Computed values

| Compound | Symmetry | System | Functional | Mean O 1s binding energy with a core hole [eV] | Range of the O 1s binding energies over the sites [eV] |
|---|---|---|---|---|---|
| cubic SiO2 | Im-3m, no. 229 | element: O | r²SCAN, with a core hole | 530.06 | 0.18 |
| K2Ti2O5 | Pbam | element: O | r²SCAN, with a core hole | 528.09 | 0.41 |